InZn3PS3 in #160, temperature: 300 by r²SCAN+rVV10 → c-axis lattice thermal conductivity at 300 K from the Boltzmann transport equation with r2SCAN 18.74 W/mK
Ti2SnO6 in P-31m by Boltzmann equation in r²SCAN → ratio of coherence conductivity κc to total lattice thermal conductivity κL at 300 K (BTE with the r2SCAN functional) 7.66 %, highest-to-lowest directional ratio of lattice thermal conductivity κl at 300 K obtained by solving the BTE with r2SCAN force constants 1.04, lowest directional κL at 300 K (r2SCAN) 7.90 W/mK, mean ratio of phonon line width to phonon frequency at 300 K (DFT-BTE, r2SCAN) 5.51 %, BTE-calculated mean phonon thermal conductivity κph at 300 K using the r²SCAN functional 8.17 W/mK
ScNa3F6 in #206 by r2SCAN meta-GGA → wavenumber of the strongest IR band 461 1/cm, IIR of the most intense line 1099 km/mol per formula unit, total integrated infrared absorption intensity per unit volume 16.41 km/mol per Å³, strongest IR peak intensity normalized to the sum of all IR intensities 49 %, highest Γ-point phonon frequency without LO–TO splitting 501 1/cm
KNa2CaFe2P3O12 in #15 by HSE06, on the structure from r²SCAN+U → clamped-ion dielectric permittivity ε(∞) 2.65
Na2CsAs4 in #123 by r2SCAN meta-GGA → magnetic moment per atom 0.0 μB/atom
(10-11)-oriented SnAlCo4Mn2 surface in #166 by r2SCAN meta-GGA → surface energy per unit area 2.0 J/m²
CuBe4AlO6 in R-3m, temperature: 300 by r²SCAN+U → phonon thermal conductivity κph in the direction where it is highest, from the Boltzmann equation with r2SCAN+U at 300 K 127.33 W/mK, average lattice thermal conductivity of the isotopically pure crystal at 300 K (BTE, r2SCAN+U) 101.72 W/mK, Γ_4ph/Γ_total of heat-carrying phonons at 300 K (r2SCAN+U, BTE) 5.5 %, thermal-conductivity-weighted median phonon mean free path Λ50 at 300 K (Boltzmann transport, r2SCAN with Hubbard U) 52.9 nm, lattice thermal conductivity along the a axis at 300 K from the Boltzmann transport equation with r2SCAN+U 127.33 W/mK, κ_lat,b (300 K, BTE, r²SCAN+U) 127.33 W/mK
MoBO4 in #141, temperature: 300 by r²SCAN+U (remark: without scattering by spins) → phonon thermal conductivity κph in the direction where it is highest, from the Boltzmann equation with r2SCAN+U at 300 K 56.99 W/mK, average lattice thermal conductivity of the isotopically pure crystal at 300 K (BTE, r2SCAN+U) 43.64 W/mK, lattice thermal conductivity along the a axis at 300 K from the Boltzmann transport equation with r2SCAN+U 33.19 W/mK, κ_lat,b (300 K, BTE, r²SCAN+U) 33.19 W/mK, phonon thermal conductivity in the c direction at 300 K from the BTE with r2SCAN+U force constants 56.99 W/mK